DFT results

| Crystal | Space group | Functional | Conduction-band effective mass [mₑ] |
|---|---|---|---|
| LiBrF2 | P63/mmc | PBEsol | 0.82 |